Computed values

Crystal  Symmetry  Case  measured  Functional  Result
tantalum(V) iodide (TaI$_{5}$)  P-1, triclinic  at p = 6 GPa  TaI5 (orthorhombic) at ambient pressure: density = 5.8 g/cm³ (299 K)  rev-vdW-DF2  a 6.520 angstrom; lattice constant b 7.109 angstrom; lattice constant c 9.663 angstrom; ρ 7.287 g/cm³; mean distance to the closest neighbouring atom 2.677 angstrom; average Ta-site bond length (6 nearest neighbors) 2.715 angstrom
ε-diindium trisulfide  -  -  In2S3 (β, I41/amd): smallest direct gap = 2.03 eV (300 K, optical)  hybrid DFT (HSE06)  calculated lowest direct bandgap 1.715 eV; hole effective mass (harmonic mean over directions) 0.666 m_0
In-La-Pt compound In$_{2}$LaPt  Cmcm, orthorhombic  -  -  hybrid DFT (HSE06)  calculated bandgap 0.00 eV
beta-acetonitrile (ethanenitrile)  -  +4.5% [010] uniaxial strain, lateral dimensions fixed  -  r²SCAN+D3(BJ)  calculated lowest direct bandgap 7.110 eV
CdTiSi$_{2}$O$_{7}$  C2, monoclinic  -  -  M08-SO  threshold energy for strong absorption (10 per micrometer) 8.292 eV; R(589 nm) 6.575 %; real part of the complex refractive index at 589 nm 1.690; imaginary refractive index (589 nm) 0.000; real part of the complex refractive index at 193 nm 1.861; imaginary refractive index (193 nm) 0.000
thallium lithium manganese hydride Tl$_{2}$LiMnH$_{6}$  P-3m1, trigonal  at p = 2 GPa  -  r²SCAN+SOC  density of electronic states g(E) within roughly 0.2 eV on either side of the Fermi level 0.146 states/eV per atom; max. atomic spin moment m$_{s}$ 2.035 Bohr magnetons; largest single-atom μ$_{orb}$ (magnitude) 0.019 Bohr magnetons
Ru2CoSn  F-43m  on the lattice of Fe2CoSn  -  DFT-PBEsol  mean distance to the closest neighbouring atom 2.552 angstrom; average Ru-site bond length (8 nearest neighbors) 2.552 angstrom
silicon(IV) oxide (SiO$_{2}$)  I4$_{1}$/amd, tetragonal  -  -  CHGNet 0.3.0 (machine-learned potential)  total energy with respect to the P41212 structure 270.4 meV per atom
4H-zinc monosulfide  P6$_{3}$mc, hexagonal  -  band gap = 3.85 eV (4H)  vdW-DF-C09  calculated bandgap 2.28 eV
CaLa$_{2}$GeO$_{6}$  R-3, rhombohedral  -  -  rSCAN  calculated lowest direct bandgap 4.985 eV
rhombohedral divanadium trioxide  -  biaxially strained by +0.5% in the (11-20) plane  -  MS-B86bl  net magnetic moment μ 0.80 Bohr magnetons per atom
niobium palladium silicide NbPdSi  Pnma, orthorhombic  +1% strain applied along the [100] axis  -  DFT (r2SCAN)  density of electronic states g(E) within roughly 0.4 eV on either side of the Fermi level 0.523 states/eV per atom; elastic strain energy 0.892 meV per atom; axial stress under uniaxial loading (tensile positive) 1.881 GPa